First-principles data

| compound | system | theory | minimum N-Y distance between adsorbate N and surface Y [angstrom] | largest N-O bond length change upon adsorption [angstrom] |
|---|---|---|---|---|
| NO on the clean bixbyite Y₂O₃(111) surface | coverage 0.52 × 10¹⁴ cm⁻², molecular state | r²SCAN+rVV10 | 2.52 | 0.012 |